Computed values

[r2SCAN ΔSCF on r2SCAN+rVV10 geometries] uncovered, distorted (100) face of TaN in its cubic phase, surface Ta atom (bonded to H and 5 N; 0.5 Å below the adsorbate-free surface's top heavy atom) beside adsorbed atomic H, adsorbed at a surface density of 0.65 × 10¹⁴ per cm² (remark: its lab check passed, but had no case like this; the thin slab distorts; the surface is metastable, as it has a lower form; the slab is probably too thin, so it may be 0.4 eV off): core-level Ta 4f7/2 binding-energy shift (relative to the substrate's own line) = -0.29 eV, initial-state part of the Ta 4f7/2 shift (relative to the substrate's own line) = -0.43 eV, final-state (screening) part of the Ta 4f7/2 shift (relative to the substrate's own line) = 0.14 eV